CsP2 in P21/m, #11 was studied in DFT-PBEsol, where its formation energy from the elements equals -0.39 eV per atom. Within DFT-r2SCAN, MgS2Tl2 in P-3m1, #164 is found to have a formation energy from the elements of -0.90 eV per atom.